Computed values

Q: What does hybrid DFT (HSE06) give for a complex of a F-on-O substitution and a Ge-on-Al substitution in alpha-aluminum(III) oxide (charge +1, spin 1/2, about C1 symmetry, nucleus: Al with 6 O at 1.86 to 1.97 Å, 3.55 Å from the atom with the most spin) (remark: this charge is never the stable one; the isotropic part lacks core polarization)?
A: The ²⁷Al isotropic hyperfine coupling constant is 7.79 MHz and the ²⁷Al anisotropic hyperfine constant b (A∥ = a + 2b) is 0.90 MHz.

Q: What does DD-PBE0 on HSE06 geometries give for a complex of a Hf-on-Al substitution and a N-site vacancy in wurtzite aluminium nitride [P63mc, no. 186] (charge -1, spin 1/2, about C1 symmetry, nucleus: Al with 3 N at 1.92 to 1.95 Å, 2.76 Å from the atom with the most spin) (remark: the isotropic part lacks core polarization)?
A: The ²⁷Al isotropic hyperfine coupling constant is -45.1 MHz and the ²⁷Al anisotropic hyperfine constant b (A∥ = a + 2b) is 2.81 MHz.